[TASK] MgZnCdSe₂Te (space group #1): theoretical bandgap = 2.8 eV